Computed values

r2SCAN gives the rock-salt ZrN(001) / fcc Ir(111) junction (listed from the bottom up, matched at 3:5 surface cells, strained by up to 1.3%, each crystal's close-packed rows turned from the last one's by 14°) (remark: an idealized interface) a net Bader charge per area of the lower ZrN of 5.7 e/nm² and a net Bader charge per area of the upper Ir of -5.7 e/nm².